gaseous SiCl(OMe)3, name: chlorotrimethoxysilane / binary-encounter-Bethe (BEB) theory on G0W0 levels//ωB97X-D3(BJ) (remark: not checked against measurements) / total electron-impact ionization cross section at 12 eV 0.138 Å² / total electron-impact ionization cross section at 15 eV 1.84 Å² / total electron-impact ionization cross section at 20 eV 5.90 Å² / total electron-impact ionization cross section at 30 eV 12.4 Å² / total electron-impact ionization cross section at 50 eV 18.2 Å² / total electron-impact ionization cross section at 70 eV 19.7 Å²
ruthenium aluminide [Pm-3m], Mg randomly substituted for Ru, c = 11.8/100 per lattice site, or 24% relative to Ru sites only / LDA on PBEsol geometries / density of states at the Fermi level 0.34 states/(eV atom)